Computed values

HSE12s predicts that WC-type MoN has a mean density of states in a window of roughly ±0.4 eV centred on E_F of 0.449 states/eV per atom. GGA-PBEsol predicts that Mg₃Y₃PtPd₂ (P31m) has a mean density of states in a window of roughly ±0.4 eV centred on E_F of 0.724 states/eV per atom. MS2 gives Sc₅CN₄ (I4/m) a mean density of states in a window of roughly ±0.4 eV centred on E_F of 0.279 states/eV per atom. LDA predicts that neutral Co_Ti (13-fold site) in Ti₅Co₂ (C2/c) (calculated in a cell of 28 atoms) (remark: doubtful: the average over energy may be far from the value at the Fermi level itself, and can even change the other way) has a mean density of states in a window of roughly ±0.4 eV centred on E_F of 1.087 states/eV per atom. GGA-PBEsol predicts that Zn substituting for As in Zr4C2SbAs (P-6m2) (1 in 4) has a mean density of states in a window of roughly ±0.4 eV centred on E_F of 0.492 states/eV per atom. r²SCAN+D3(BJ) predicts that Ti_Pt in 1T-PtSe₂ (P-3m1) (1-in-9 replacement) has a mean density of states in a window of roughly ±0.4 eV centred on E_F of 0.173 states/eV per atom. HSE predicts that FeCo3PtNi3 (R-3m) has a mean density of states in a window of roughly ±0.4 eV centred on E_F of 0.148 states/eV per atom, a spin polarization around the Fermi energy of 17.05 % and a maximum local spin moment of 3.311 μB. HSE06+D3(BJ) predicts that neutral Va_S (site 2 of 5) in Hf₄S₅Se₂Te (Cm) (calculated in a cell of 24 atoms) has a mean density of states in a window of roughly ±0.4 eV centred on E_F of 0.204 states/eV per atom. r²SCAN predicts that Al substituting for Zn in YCuZn (P31m) (1 in 9) has a mean density of states in a window of roughly ±0.4 eV centred on E_F of 0.644 states/eV per atom. WC predicts that Hf_Sc in YScPt₂ (Fm-3m) (1-in-8 replacement) has a mean density of states in a window of roughly ±0.4 eV centred on E_F of 0.631 states/eV per atom. r²SCAN predicts that MnAlSi (P4/nmm) has a mean density of states in a window of roughly ±0.4 eV centred on E_F of 0.365 states/eV per atom, a spin polarization around the Fermi energy of -10.37 % and a maximum local spin moment of 1.985 μB. BEEF-vdW predicts that Pd₁₄InSb (P4/mmm) has a mean density of states in a window of roughly ±0.4 eV centred on E_F of 1.102 states/eV per atom.